DFT (PBEsol) predicts that Ti5Co6Zn in Immm has a polycrystalline P-wave velocity of 6.119 km/s, an isotropic aggregate VS of 3.087 km/s and a ΘD (elastic) of 444.8 K.